PBE0-D3(BJ)/SMD//B3LYP-D4 with no outer waters predicts that the aqueous conversion of [Ta(C5H9NO2)(OH)5] (octahedral, singlet, ligand bound by 1 carboxyl O, protonated at amine N) to [TaO(C5H9NO2)(OH)3(H2O)] (octahedral, singlet, ligand bound by 1 carboxyl O, protonated at amine N) (balanced by liquid water; ligand, in any protonation state: L-prolinate) (remark: not checked against measurements) has a standard Gibbs free energy change at 25 °C of -1.4 kJ mol⁻¹. ωB97X-D3(BJ) gives the abstraction reaction CH₃ + Ta(N(CH₃)₂)5 → Ta(CH₃NCH₂)(N(CH₃)₂)4 + CH₄ (gas phase) a reaction entropy ΔSr (298 K, 1 bar) of 6.4 J/(mol K) and a zero-point energy correction to the reaction enthalpy of 3.0 kJ mol⁻¹.